First-principles data

Sc$_2$TiGeO$_7$ (Cm, #8)
functional: hybrid DFT (HSE06)
remark: doubtful: it includes the strain energy of another functional's geometry
alloy formation enthalpy from the C2/m parent compounds Sc$_2$Ge$_2$O$_7$ and Sc$_2$Ti$_2$O$_7$: -4.383 meV per atom